Compound & System & Functional & Remark & Passivation reaction energy (negative = exothermic) with O$_{2}$ and H$_{2}$ molecules as reservoirs, E$_{F}$ at mid-gap of Si$_{0.5}$Ge$_{0.5}$ [eV] & Passivation reaction energy (negative if exothermic) from H$_{2}$O, releasing 1/2 H$_{2}$, Fermi level at mid-gap of Si$_{0.5}$Ge$_{0.5}$ [eV] \\
\hline
Ge dangling bond (backed by two Si and one Ge) with added OH near the interface of SiO2 on relaxed Si0.5Ge0.5(001) & 0.9 angstroms inside the Si$_{0.5}$Ge$_{0.5}$ from interface 1 & HISS & one site in one model; the site was built around H, so may be tight; a lower structure may be missing; not checked against measurements & -3.70 & -0.94 \\